Calculated properties

## La2Cu3Pd3Al (P1)
PET-OMat-S (machine-learned potential) results
remark: doubtful: the cell and its end members may not have kept one structure
mixing enthalpy with respect to P-3m1 La2Pd6Al and P-3m1 La2Cu6Al: 6.226 meV/atom